DFT results

compound & case & functional & remark & migration barrier of the Ti interstitial or interstitialcy (along [-101]) [eV] & migration barrier of the Ti interstitial or interstitialcy (along [1-21]) [eV] \\
\hline
Ti diffusion along the coincidence interface of Cu(111) with two sheets of graphene & 12:13 coincidence cell, 16.1° rotation, graphene strained -1.5% and -1.5% & RPBE+D4 & the same calculation in r2SCAN missed its lab check; an idealized interface; its electronic state is unsure; its dispersion energy is unsure & 0.30 & 0.30 \\